Relaxed structures from a DFT study of Cd on Si's site at the 30° Shockley partial in Si (Fd-3m)

They can include metastable forms and reference structures, such as a clean host or a free molecule. Learned potentials proposed many of the starting structures, and made any amorphous part.

The defect in the dipole's cell (CdSi575), relaxed in r2SCAN:
576
Lattice="20.5541 -18.8822 0.9265 19.5229 18.8822 -0.7957 0 0 15.3992" pbc="T T T"
Si 11.988 9.031 -0.328
Si 27.567 9.819 -0.258
Si 16.498 5.89 -0.157
Si 25.385 6.665 -0.166
Si 25.362 9.014 -0.181
Si 14.227 9.816 -0.215
Si 14.249 12.187 -0.205
Si 16.55 3.533 -0.088
Si 23.23 3.526 -0.064
Si 23.174 5.879 -0.121
Si 18.724 6.668 -0.126
Si 18.704 9.025 -0.146
Si 20.928 9.806 -0.138
Si 20.936 12.163 -0.113
Si 23.156 12.947 -0.135
Si 16.492 12.963 -0.131
Si 16.547 15.327 -0.064
Si 23.191 15.303 -0.073
Si 21.02 2.739 -0.044
Si 18.795 16.109 -0.031
Si 12.379 -0.412 0.138
Si 18.914 -0.398 0.081
Si 14.55 0.389 0.066
Si 21.119 0.385 0.065
Si 12.42 -2.78 0.264
Si 25.757 -2.753 0.251
Si 10.286 -6.037 0.436
Si 10.282 -3.729 0.434
Si 30.252 -3.529 0.409
Si 30.275 -5.894 0.487
Si 8.047 -6.731 0.556
Si 5.876 -2.775 0.667
Si 32.486 -2.831 0.657
Si 5.954 -0.394 0.843
Si 3.791 0.408 0.934
Si 39.551 -0.406 1.065
Si 37.362 0.409 1.106
Cd 32.815 -0.404 1.242
Si 4.066 2.762 1.157
Si 6.334 3.527 1.238
Si 6.376 5.891 1.314
Si 33.132 3.587 1.446
Si 33.136 5.933 1.487
Si 8.625 6.644 1.513
Si 28.705 6.707 1.623
Si 28.689 9.047 1.638
Si 10.87 9.84 1.57
Si 9.187 -0.626 1.714
Si 10.95 2.693 1.676
Si 30.934 2.811 1.706
Si 13.135 5.88 1.673
Si 26.509 5.888 1.747
Si 15.353 9.035 1.723
Si 13.174 3.517 1.757
Si 26.555 3.533 1.805
Si 19.842 5.88 1.808
Si 15.365 6.671 1.751
Si 22.06 6.661 1.802
Si 22.037 9.015 1.784
Si 17.585 9.814 1.773
Si 24.253 9.795 1.751
Si 24.252 12.145 1.771
Si 17.6 12.175 1.795
Si 19.832 12.955 1.818
Si 24.482 0.385 1.949
Si 17.68 2.744 1.86
Si 24.354 2.739 1.861
Si 19.898 3.525 1.869
Si 19.881 15.312 1.886
Si 22.109 16.105 1.875
Si 15.596 -0.401 2.039
Si 22.274 -0.403 1.98
Si 28.827 -0.392 1.993
Si 11.246 0.367 2.034
Si 17.801 0.391 2.003
Si 17.972 -16.104 2.093
Si 20.197 -15.315 2.075
Si 20.243 -12.958 2.149
Si 20.175 -3.536 2.11
Si 15.723 -2.755 2.126
Si 22.393 -2.756 2.117
Si 15.822 -12.158 2.205
Si 22.472 -12.179 2.164
Si 15.82 -9.809 2.23
Si 22.484 -9.819 2.194
Si 18.036 -9.025 2.191
Si 24.715 -9.045 2.239
Si 18.012 -6.673 2.177
Si 24.701 -6.683 2.219
Si 13.568 -5.907 2.242
Si 20.23 -5.89 2.167
Si 13.525 -3.554 2.19
Si 26.894 -3.538 2.217
Si 26.931 -5.902 2.294
Si 9.168 -2.886 2.325
Si 29.116 -2.723 2.289
Si 29.195 -9.856 2.396
Si 11.387 -9.068 2.353
Si 11.374 -6.73 2.371
Si 31.434 -6.659 2.447
Si 6.941 -5.96 2.499
Si 6.96 -3.621 2.541
Si 30.846 0.589 2.521
Si 33.676 -5.872 2.622
Si 33.693 -3.484 2.651
Si 7.258 0.364 2.692
Si 35.968 -2.744 2.775
Si 2.721 -0.409 2.852
Si 0.534 0.402 2.901
Si 36.206 -0.381 2.996
Si 7.479 2.704 3.146
Si 34.099 0.585 3.259
Si 34.226 2.895 3.385
Si 32.029 6.713 3.433
Si 9.749 3.431 3.532
Si 9.753 5.823 3.471
Si 11.989 9.031 3.521
Si 29.8 3.703 3.576
Si 29.791 6.016 3.56
Si 11.987 6.649 3.571
Si 14.223 9.828 3.629
Si 27.582 9.805 3.589
Si 14.237 12.205 3.639
Si 14.318 2.736 3.723
Si 27.658 2.755 3.734
Si 16.494 5.885 3.692
Si 23.184 5.878 3.725
Si 18.72 6.666 3.723
Si 25.395 6.668 3.678
Si 18.704 9.025 3.7
Si 25.369 9.019 3.666
Si 20.929 9.806 3.71
Si 20.942 12.164 3.732
Si 23.166 12.948 3.711
Si 16.481 12.971 3.714
Si 21.028 2.74 3.803
Si 16.544 3.527 3.763
Si 23.237 3.524 3.782
Si 16.523 15.335 3.778
Si 23.213 15.306 3.77
Si 18.772 16.112 3.817
Si 18.956 -0.397 3.918
Si 25.509 -0.407 3.932
Si 14.439 0.386 3.946
Si 21.16 0.387 3.901
Si 27.68 0.387 3.881
Si 21.28 -16.113 3.992
Si 16.92 -15.265 4.049
Si 23.522 -15.321 4.016
Si 19.054 -2.75 4.025
Si 12.227 -0.43 4.043
Si 23.577 -12.962 4.092
Si 16.934 -12.922 4.116
Si 19.15 -12.152 4.084
Si 19.15 -9.801 4.114
Si 21.372 -9.027 4.116
Si 21.347 -6.673 4.102
Si 16.9 -5.892 4.104
Si 23.571 -5.899 4.129
Si 16.846 -3.54 4.05
Si 23.519 -3.544 4.065
Si 12.414 -2.776 4.12
Si 25.738 -2.754 4.105
Si 25.819 -12.188 4.156
Si 12.507 -9.837 4.248
Si 25.842 -9.821 4.178
Si 14.712 -9.029 4.166
Si 14.69 -6.681 4.155
Si 28.088 -6.66 4.245
Si 28.082 -9.04 4.293
Si 10.243 -5.918 4.292
Si 30.325 -5.833 4.339
Si 10.224 -3.557 4.296
Si 30.336 -3.44 4.276
Si 8.045 -6.731 4.406
Si 5.917 -2.796 4.508
Si 32.619 -2.693 4.611
Si 6.135 -0.434 4.629
Si 3.929 0.39 4.735
Si 39.475 -0.402 4.929
Si 30.893 0.642 4.906
Si 37.273 0.41 4.987
Si 4.087 2.754 4.996
Si 32.967 -0.365 5.072
Si 6.349 3.519 5.071
Si 6.386 5.887 5.155
Si 33.121 3.673 5.317
Si 30.924 2.91 5.444
Si 33.133 5.995 5.358
Si 8.631 6.646 5.357
Si 10.872 9.845 5.418
Si 10.924 2.678 5.54
Si 13.127 5.869 5.525
Si 28.697 6.718 5.521
Si 28.687 9.055 5.511
Si 13.16 3.501 5.611
Si 26.5 5.894 5.604
Si 15.359 6.666 5.597
Si 22.063 6.661 5.647
Si 15.35 9.032 5.564
Si 22.037 9.013 5.631
Si 17.585 9.811 5.618
Si 24.253 9.792 5.6
Si 24.249 12.141 5.624
Si 17.602 12.173 5.634
Si 17.685 2.744 5.705
Si 24.345 2.742 5.72
Si 19.901 3.526 5.715
Si 26.544 3.541 5.654
Si 19.845 5.881 5.653
Si 19.835 12.954 5.66
Si 19.887 15.312 5.722
Si 22.118 16.106 5.71
Si 15.632 -0.401 5.844
Si 28.938 -0.365 5.76
Si 17.828 0.392 5.823
Si 20.187 -15.316 5.932
Si 22.239 -0.403 5.863
Si 24.433 0.388 5.851
Si 17.958 -16.108 5.959
Si 20.237 -12.957 6.002
Si 22.467 -12.173 6.017
Si 22.485 -9.814 6.044
Si 18.039 -9.018 6.045
Si 18.011 -6.668 6.033
Si 20.227 -5.889 6.021
Si 13.531 -3.557 6.038
Si 20.171 -3.535 5.965
Si 15.728 -2.755 5.967
Si 22.386 -2.755 5.971
Si 11.093 0.347 5.983
Si 15.83 -12.14 6.059
Si 15.824 -9.795 6.085
Si 24.719 -9.036 6.091
Si 24.709 -6.673 6.068
Si 13.573 -5.91 6.085
Si 26.943 -5.884 6.142
Si 26.909 -3.518 6.063
Si 29.144 -2.699 6.136
Si 29.2 -9.853 6.243
Si 11.386 -9.07 6.179
Si 11.376 -6.733 6.173
Si 31.441 -6.653 6.303
Si 9.143 -2.878 6.302
Si 6.936 -5.964 6.353
Si 6.943 -3.627 6.419
Si 33.684 -5.884 6.491
Si 33.72 -3.511 6.557
Si 2.774 -0.407 6.638
Si 7.099 0.392 6.64
Si 35.987 -2.757 6.652
Si 0.578 0.4 6.699
Si 36.16 -0.394 6.916
Si 9.146 -0.625 6.955
Si 7.451 2.722 7.014
Si 33.958 0.429 7.069
Si 34.165 2.791 7.194
Si 9.746 5.829 7.324
Si 32.021 6.741 7.302
Si 9.734 3.441 7.387
Si 29.841 3.573 7.434
Si 29.823 5.927 7.417
Si 11.984 6.649 7.42
Si 11.991 9.029 7.368
Si 27.567 9.82 7.442
Si 16.5 5.888 7.537
Si 25.384 6.667 7.533
Si 18.705 9.025 7.548
Si 25.362 9.016 7.518
Si 14.23 9.813 7.478
Si 14.255 12.182 7.488
Si 14.332 2.735 7.569
Si 27.656 2.768 7.581
Si 16.551 3.531 7.609
Si 23.228 3.528 7.636
Si 23.173 5.881 7.578
Si 18.725 6.668 7.57
Si 20.929 9.805 7.558
Si 20.937 12.162 7.58
Si 23.157 12.945 7.56
Si 16.498 12.954 7.564
Si 16.558 15.313 7.63
Si 23.192 15.302 7.621
Si 27.82 0.42 7.684
Si 21.019 2.741 7.656
Si 18.802 16.105 7.665
Si 21.293 -16.116 7.834
Si 12.381 -0.413 7.837
Si 18.911 -0.397 7.783
Si 25.616 -0.398 7.755
Si 14.552 0.388 7.765
Si 21.114 0.387 7.768
Si 16.866 -15.309 7.904
Si 23.533 -15.325 7.855
Si 23.582 -12.965 7.935
Si 19.134 -12.17 7.936
Si 16.837 -3.535 7.903
Si 23.526 -3.538 7.913
Si 19.044 -2.75 7.877
Si 16.911 -12.953 7.969
Si 25.825 -12.195 8
Si 19.145 -9.814 7.964
Si 25.844 -9.826 8.025
Si 14.706 -9.027 8.021
Si 21.369 -9.031 7.966
Si 14.68 -6.679 8.01
Si 21.351 -6.674 7.95
Si 16.89 -5.888 7.957
Si 23.577 -5.895 7.977
Si 12.42 -2.78 7.963
Si 25.752 -2.749 7.953
Si 12.488 -9.802 8.11
Si 28.082 -9.043 8.141
Si 28.084 -6.662 8.096
Si 10.287 -6.039 8.137
Si 10.282 -3.73 8.133
Si 30.323 -3.447 8.137
Si 30.32 -5.838 8.193
Si 8.046 -6.73 8.256
Si 5.877 -2.778 8.363
Si 32.596 -2.713 8.495
Si 5.959 -0.396 8.532
Si 3.798 0.408 8.618
Si 39.564 -0.41 8.749
Si 37.377 0.398 8.796
Si 4.069 2.762 8.854
Si 6.336 3.528 8.935
Si 32.82 -0.378 8.983
Si 6.378 5.892 9.012
Si 33.119 3.612 9.159
Si 33.134 5.951 9.195
Si 8.627 6.645 9.211
Si 28.696 6.725 9.337
Si 28.684 9.06 9.346
Si 10.874 9.837 9.267
Si 9.185 -0.627 9.411
Si 10.95 2.691 9.374
Si 30.912 2.873 9.386
Si 13.136 5.877 9.371
Si 15.368 6.663 9.445
Si 15.358 9.023 9.414
Si 13.174 3.514 9.456
Si 26.548 3.543 9.51
Si 19.842 5.882 9.507
Si 26.503 5.896 9.452
Si 22.06 6.663 9.503
Si 22.036 9.016 9.484
Si 17.589 9.807 9.47
Si 24.253 9.796 9.451
Si 24.251 12.146 9.47
Si 17.607 12.166 9.491
Si 19.837 12.949 9.515
Si 17.68 2.746 9.56
Si 24.349 2.744 9.564
Si 19.898 3.527 9.569
Si 19.889 15.305 9.582
Si 22.115 16.102 9.571
Si 15.596 -0.399 9.741
Si 22.266 -0.401 9.686
Si 28.832 -0.379 9.673
Si 11.245 0.365 9.733
Si 17.8 0.393 9.705
Si 24.469 0.389 9.66
Si 17.971 -16.116 9.794
Si 20.195 -15.318 9.774
Si 20.242 -12.961 9.848
Si 20.172 -3.536 9.81
Si 15.723 -2.752 9.827
Si 22.388 -2.754 9.816
Si 15.822 -12.155 9.91
Si 22.471 -12.179 9.863
Si 15.82 -9.806 9.932
Si 22.485 -9.82 9.893
Si 18.036 -9.025 9.892
Si 24.717 -9.042 9.938
Si 18.011 -6.672 9.878
Si 24.704 -6.68 9.917
Si 13.568 -5.904 9.944
Si 20.228 -5.89 9.867
Si 13.525 -3.551 9.891
Si 26.896 -3.53 9.915
Si 26.935 -5.893 9.993
Si 9.167 -2.887 10.024
Si 29.121 -2.709 9.995
Si 30.898 0.608 9.985
Si 29.199 -9.855 10.094
Si 11.383 -9.058 10.064
Si 11.372 -6.723 10.077
Si 31.448 -6.663 10.148
Si 6.94 -5.961 10.2
Si 6.959 -3.621 10.241
Si 33.698 -5.91 10.332
Si 33.747 -3.544 10.394
Si 7.254 0.362 10.389
Si 36.016 -2.777 10.49
Si 2.745 -0.412 10.537
Si 0.567 0.398 10.579
Si 36.306 -0.423 10.709
Si 34.141 0.376 10.81
Si 7.478 2.702 10.844
Si 34.208 2.755 11.024
Si 32.031 6.711 11.143
Si 9.748 3.429 11.23
Si 9.752 5.819 11.169
Si 11.99 9.023 11.219
Si 29.801 3.707 11.281
Si 29.791 6.017 11.266
Si 11.987 6.643 11.269
Si 14.232 9.797 11.326
Si 27.58 9.808 11.298
Si 14.257 12.159 11.335
Si 14.317 2.737 11.424
Si 27.659 2.763 11.435
Si 16.493 5.886 11.393
Si 23.182 5.881 11.428
Si 18.72 6.667 11.424
Si 25.393 6.672 11.384
Si 18.703 9.025 11.402
Si 25.366 9.022 11.369
Si 20.929 9.806 11.411
Si 20.942 12.164 11.433
Si 16.495 12.946 11.417
Si 23.166 12.948 11.412
Si 21.027 2.742 11.505
Si 16.543 3.527 11.464
Si 23.236 3.527 11.487
Si 16.549 15.304 11.49
Si 23.214 15.306 11.471
Si 18.792 16.101 11.519
Si 18.954 -0.395 11.622
Si 25.529 -0.402 11.628
Si 14.437 0.387 11.647
Si 21.159 0.389 11.608
Si 27.705 0.396 11.573
Si 21.286 -16.116 11.687
Si 16.889 -15.317 11.745
Si 23.525 -15.322 11.713
Si 19.053 -2.749 11.726
Si 12.225 -0.429 11.744
Si 16.919 -12.96 11.813
Si 23.578 -12.963 11.789
Si 19.138 -12.172 11.783
Si 19.143 -9.816 11.812
Si 21.366 -9.035 11.814
Si 21.344 -6.678 11.799
Si 16.9 -5.892 11.804
Si 23.569 -5.901 11.826
Si 16.846 -3.539 11.751
Si 23.515 -3.545 11.761
Si 12.412 -2.775 11.821
Si 25.733 -2.752 11.8
Si 25.819 -12.19 11.854
Si 25.841 -9.823 11.876
Si 14.712 -9.029 11.868
Si 14.69 -6.68 11.856
Si 28.087 -6.666 11.942
Si 12.509 -9.838 11.955
Si 28.081 -9.045 11.991
Si 10.24 -5.913 11.996
Si 30.326 -5.848 12.034
Si 10.221 -3.553 11.998
Si 30.341 -3.459 11.972
Si 8.043 -6.727 12.111
Si 5.917 -2.795 12.208
Si 32.632 -2.741 12.309
Si 6.135 -0.433 12.331
Si 3.928 0.388 12.437
Si 30.964 0.59 12.448
Si 39.551 -0.416 12.614
Si 33.032 -0.42 12.71
Si 37.382 0.396 12.656
Si 4.086 2.752 12.695
Si 6.348 3.515 12.77
Si 6.384 5.883 12.853
Si 33.147 3.592 12.98
Si 33.146 5.936 13.041
Si 30.946 2.844 13.109
Si 8.63 6.639 13.055
Si 10.87 9.833 13.115
Si 10.922 2.679 13.24
Si 13.126 5.869 13.227
Si 28.704 6.707 13.231
Si 28.69 9.047 13.216
Si 13.158 3.501 13.312
Si 26.503 5.893 13.306
Si 15.359 6.662 13.302
Si 22.061 6.662 13.35
Si 15.352 9.026 13.272
Si 22.035 9.015 13.333
Si 17.586 9.807 13.324
Si 24.251 9.794 13.303
Si 24.247 12.143 13.327
Si 17.605 12.168 13.346
Si 29.004 -0.372 13.42
Si 17.684 2.746 13.407
Si 24.351 2.741 13.421
Si 19.9 3.527 13.417
Si 26.55 3.541 13.359
Si 19.843 5.882 13.356
Si 19.837 12.952 13.366
Si 19.892 15.309 13.43
Si 22.121 16.106 13.415
Si 15.63 -0.401 13.544
Si 17.825 0.393 13.525
Si 17.972 -16.117 13.648
Si 20.194 -15.316 13.628
Si 22.252 -0.403 13.563
Si 24.452 0.387 13.55
Si 20.24 -12.959 13.699
Si 22.468 -12.175 13.715
Si 22.483 -9.817 13.742
Si 18.037 -9.026 13.743
Si 18.011 -6.673 13.731
Si 20.227 -5.892 13.719
Si 13.531 -3.557 13.738
Si 20.172 -3.537 13.663
Si 15.727 -2.755 13.667
Si 22.388 -2.756 13.67
Si 11.089 0.348 13.684
Si 15.828 -12.157 13.753
Si 15.822 -9.808 13.781
Si 24.716 -9.04 13.789
Si 24.705 -6.678 13.764
Si 13.572 -5.909 13.785
Si 26.937 -5.893 13.837
Si 26.898 -3.525 13.752
Si 29.129 -2.717 13.815
Si 29.196 -9.862 13.942
Si 11.387 -9.071 13.881
Si 11.376 -6.734 13.874
Si 31.435 -6.669 13.999
Si 9.141 -2.874 14.004
Si 6.933 -5.961 14.056
Si 6.941 -3.624 14.122
Si 33.693 -5.934 14.17
Si 33.729 -3.579 14.232
Si 35.991 -2.773 14.34
Si 7.093 0.392 14.345
Si 2.78 -0.407 14.351
Si 0.587 0.396 14.412
Si 36.279 -0.413 14.55
Si 34.128 0.388 14.642
Si 9.143 -0.623 14.658
Si 7.449 2.722 14.715
Si 34.197 2.752 14.881
Si 9.745 5.829 15.025
Si 32.033 6.709 14.983
Si 9.733 3.441 15.087
Si 29.874 3.509 15.128
Si 29.842 5.879 15.111
Si 11.983 6.65 15.121
Si 14.331 2.736 15.27
Si 27.672 2.755 15.278
Si 25.653 -0.402 15.448
Si 27.874 0.412 15.367
Si 21.292 -16.118 15.533
Si 16.877 -15.31 15.592
Si 23.531 -15.329 15.555
Si 23.578 -12.972 15.634
Si 19.138 -12.17 15.634
Si 21.352 -6.674 15.649
Si 16.837 -3.538 15.602
Si 23.529 -3.537 15.611
Si 19.045 -2.752 15.577
Si 16.918 -12.954 15.664
Si 25.818 -12.207 15.699
Si 19.147 -9.814 15.663
Si 25.831 -9.842 15.724
Si 14.706 -9.034 15.716
Si 21.37 -9.031 15.665
Si 14.679 -6.684 15.707
Si 16.89 -5.892 15.655
Si 23.578 -5.895 15.676
Si 12.494 -9.825 15.8
Si 28.065 -9.07 15.84
Si 28.053 -6.702 15.792
